DFT results

DFT (PBE) gives Hf5CAs4 (R-3m) a N(E) within ~0.2 eV of E$_{F}$ of 0.376 states/eV per atom.

DFT (LDA) gives B2 YZn a N(E) within ~0.2 eV of E$_{F}$ of 1.168 states/eV per atom and an average Fermi velocity of 2.868 10⁵ m/s.

DFT (r2SCAN) gives trigonal BAlAsSb (No. 156) a N(E) within ~0.2 eV of E$_{F}$ of 0.225 states/eV per atom and an average Fermi velocity of 5.351 10⁵ m/s.

DFT (r2SCAN) gives hexagonal MgSnSeTe (No. 187) (under 0.5 GPa) a N(E) within ~0.2 eV of E$_{F}$ of 0.519 states/eV per atom.

rev-vdW-DF2 predicts that trigonal HfTa$_{2}$C$_{2}$Si (No. 156) has a N(E) within ~0.2 eV of E$_{F}$ of 0.403 states/eV per atom.

DFT (PBEsol) predicts that Zr2TiS6 (P-3m1) has a N(E) within ~0.2 eV of E$_{F}$ of 0.366 states/eV per atom.

DFT (r2SCAN) predicts that trigonal Zr$_{2}$AgCu$_{3}$ (No. 156) (lattice parameters set to Ti$_{2}$AgCu$_{3}$ values) has a N(E) within ~0.2 eV of E$_{F}$ of 0.498 states/eV per atom.

DFT (PBEsol) gives rhombohedral Zr$_{3}$CN (No. 161) ((10$\bar{1}$0) biaxial strain, ε = +1%) a N(E) within ~0.2 eV of E$_{F}$ of 0.771 states/eV per atom.